{"formula": "ZnTe", "sg": "F-43m", "case": "Ge on Zn's site, in its lowest form at each charge", "xc": "HSE06", "remark": "not checked against measurements", "Fermi level above E_V at which the stable charge state changes between +1 and 0, for a hydrostatic volume change of -1.5% [eV]": 0.835, "Fermi level above E_V at which the stable charge state changes between +1 and 0, for a hydrostatic volume change of +1.5% [eV]": 0.806, "ε(+1/0) − E_VBM at -2% biaxial (001) strain [eV]": 0.772, "ε(+1/0) − E_VBM at +2% biaxial (001) strain [eV]": 0.700, "thermodynamic transition level ε(+1/0) relative to the valence band maximum, uniaxial stress along [110] giving -1% strain [eV]": 0.774, "thermodynamic transition level ε(+1/0) relative to the valence band maximum, uniaxial stress along [110] giving +1% strain [eV]": 0.788}
{"formula": "AlN (P63mc) with S on 2.78% of the N sites (1.3×10²¹ cm⁻³)", "case": "periodic array of neutral dopants, at the undoped r2SCAN lattice, site symmetry m, no spin-orbit coupling", "xc": "HSE06 on r²SCAN geometries", "remark": "not checked against measurements", "theoretical mean height above the valence band edge of the majority-spin impurity band in the forbidden gap [eV]": 4.25, "theoretical lowest energy of the dopant-induced majority-spin band in the gap, referenced to the top of the valence band [eV]": 4.09, "theoretical energy from the top of the valence band to the top of the majority-spin impurity band within the bandgap [eV]": 4.31, "filling fraction of the dopant-induced majority-spin band in the gap [%]": 100, "proportion of the impurity-induced majority-spin gap states residing on sulfur [%]": 0.0, "percentage of the dopant-induced majority-spin band in the gap residing on the atoms next to sulfur [%]": 21}
{"formula": "HfO2/SiO2 on Si(001)", "case": "Si atom (bonded to 4 Si at 2.36 to 2.38 Å; 5.6 Å from the defect's centre; 1.7 Å into the Si from the Si/SiO2 interface at the channel's upper face) at interstitial H (charge 0; spin moment 1 μB; 1.4 Å into the amorphous SiO2 from the Si/SiO2 interface at the channel's upper face) in a stack", "xc": "PBEsol ΔSCF on HSE06 geometries", "remark": "atoms' shifts narrowly missed their lab check; one small model of the interface; the frozen core made Si's shifts 12% too large in test molecules", "Si 2p core-level shift in the initial-state approximation, relative to the average for atoms inside the silicon in the absence of the defect [eV]": -0.18, "contribution of final-state effects to ΔE_B(Si 2p), measured from the mean E_B inside the Si without the defect [eV]": 0.10}
{"formula": "aqueous conversion of [Mn(C3H2O4)(OH)(H2O)3]⁻ (trigonal bipyramidal, sextet, ligand bound by 1 carboxyl O) to [Mn(C3H2O4)(OH)(H2O)2]⁻ (trigonal bipyramidal, sextet, ligand bound by 2 carboxyl O)", "case": "balanced by liquid water; ligand, in any protonation state: malonate", "xc": "ωB97M-V/SMD//B3LYP-D4 with no outer waters", "remark": "not checked against measurements", "ΔG° at 25 °C [kJ/mol]": -18.3}